DFT results

- clean AlAs (110) facet, neutral Si atom on As's site, 1.36 nm² surface cell: rev-vdW-DF2//r2SCAN+rVV10 (remark: r2SCAN+rVV10 missed its lab check; includes a rearrangement of the surface) E_seg (layer 6 → layer 2), negative if favorable -0.12 eV
- clean InN(0001)-2×2 with In adatoms, neutral S atom on N's site, 1.30 nm² cell: rev-vdW-DF2//r2SCAN+rVV10 (remark: r2SCAN+rVV10 missed its lab check; the polar slab has an unscreened field) E_seg (layer 6 → layer 2), negative if favorable -1.06 eV, segregation energy from the sixth to the fourth atomic layer, negative if favourable -0.25 eV